Simulation summary

[PET-OMat-S (machine-learned potential)] rhombohedral VAuCGe (R3m): energy of formation = 0.87 eV per atom
[DFT-PBEsol] trigonal ordered MgCuS₁.₅Se₀.₅ (P3m1): energy of formation = -0.71 eV per atom
[PET-MAD-S 1.6+D3(BJ) (machine-learned potential)] trigonal TiPbN₂ (P3m1): energy of formation = -0.67 eV per atom
[SevenNet-0 (machine-learned potential)] B2 RbF: energy of formation = -2.55 eV per atom [expt.: RbF (Fm-3m): formation enthalpy = -549 kJ/mol (298 K)]
[r2SCAN+D3(BJ)] hexagonal AuRb₅Se₃ (P-62m) (remark: doubtful: it includes the strain energy of another functional's geometry): energy of formation = -0.98 eV per atom
[SevenNet-l3i5 (machine-learned potential)] tetragonal Re₂AuKO₈ (I-4): energy of formation = -1.43 eV per atom
[MACE-MPA-0+D3(BJ) (machine-learned potential)] rhombohedral HfAl₂PbO₆ (R32): energy of formation = -2.78 eV per atom
[DFT-PBE] tetragonal ordered BaZr₀.₅Hf₀.₅O₃ (P4/mmm): energy of formation = -3.34 eV per atom
[rSCAN] rhombohedral Cs₂SiCl₃I₃ (R3m) (remark: doubtful: it includes the strain energy of another functional's geometry): energy of formation = -1.40 eV per atom
[DFT-r2SCAN] trigonal ordered ZnS₀.₅Se₀.₅ (P3m1): energy of formation = -0.92 eV per atom
[TPSS] tetragonal InPt₆P (P4/mmm) (remark: doubtful: it includes the strain energy of another functional's geometry): energy of formation = -0.14 eV per atom
[MACE-MPA-0 (machine-learned potential)] monoclinic SnInAg₇Au (Pm): energy of formation = 0.03 eV per atom
[DFT-PBE] trigonal Al₂YBSb₄ (P3m1): energy of formation = 0.08 eV per atom
[DFT-PBE] monoclinic ordered Sc₀.₈Ga₀.₂N (C2/m) (remark: doubtful: it includes the strain energy of another functional's geometry): energy of formation = -1.74 eV per atom
[DFT (LDA)] orthorhombic TiCaO₂Cl₂ (Pmm2) (remark: doubtful: it includes the strain energy of another functional's geometry): energy of formation = -2.77 eV per atom
[MACE-MPA-0 (machine-learned potential)] trigonal HfSiC₂ (P3m1): energy of formation = 0.29 eV per atom
[PBE+U] monoclinic VFe₂Ag₃O₆ (C2/m): energy of formation = -1.41 eV per atom
[PBE+U] Co2Ta2VO8 (C2/c): energy of formation = -2.56 eV per atom
[LAK] monoclinic Ti₂NbHf₃N₆ (C2/m) (remark: doubtful: it includes the strain energy of another functional's geometry): energy of formation = -1.69 eV per atom
[rSCAN] orthorhombic VZr₂HfN₄ (Pmm2) (remark: doubtful: it includes the strain energy of another functional's geometry): energy of formation = -1.81 eV per atom
[PBE+D3(BJ)] rhombohedral GaTe (R3m): energy of formation = -0.31 eV per atom [expt.: GaTe (C2/m): formation enthalpy = -78.8 kJ/mol, or -0.40835 eV/atom (298 K, calorimetry)]
[PET-OMat-S (machine-learned potential)] Ge2SbAlTe5 (P3m1) (remark: doubtful: it includes the strain energy of another functional's geometry): energy of formation = -0.17 eV per atom
[SevenNet-l3i5 (machine-learned potential)] orthorhombic Al₄AgNi₂Co (Pmmm) (remark: doubtful: it relaxed to a cell whose proportions differ from the given one's by over 8%): energy of formation = -0.51 eV per atom
[DFT-PBE] trigonal ordered ReSe₁.₅Te₀.₅ (P3m1) (remark: doubtful: it includes the strain energy of another functional's geometry): energy of formation = 0.07 eV per atom